Simulation summary

1. CoCu10Ni (#12): SevenNet-l3i5 (machine-learned potential) bulk modulus K 173 GPa
2. BaSbSr (#129): PET-OMat-S (machine-learned potential) bulk modulus K 25 GPa
3. H2HfTe (#107): PBEsol bulk modulus K 86 GPa
4. Ga2AlBSb4 (P-42m): r2SCAN bulk modulus K 63 GPa
5. IrPt2Zn (#123): PBEsol bulk modulus K 265 GPa
6. Al4Ga2InP7 (#8): PBEsol bulk modulus K 83 GPa
7. AuIn2Pd3 (#38): MACE-MPA-0 (machine-learned potential) bulk modulus K 110 GPa
8. MgO2V (#12): MACE-MPA-0+D3(BJ) (machine-learned potential) bulk modulus K 183 GPa
9. Mg2CdZnTe4 (I-42m): PBEsol bulk modulus K 40 GPa
10. AuLiO4Sr2 (#123): HSE03+SOC bulk modulus K 95 GPa
11. Ti2Ni2Ga (Cmmm): PBEsol bulk modulus K 134 GPa
12. GaIn3PSb3 (#6): PBEsol bulk modulus K 48 GPa
13. HLiTe (#11): r2SCAN (remark: doubtful: it relaxed to a cell whose proportions differ from the given one's by over 8%) bulk modulus K 13 GPa
14. AgO2S2VZn (#5): r2SCAN bulk modulus K 29 GPa
15. CHf3N3Ta (#71): PBEsol bulk modulus K 294 GPa
16. Al2Ru3Ti (#164): r2SCAN bulk modulus K 227 GPa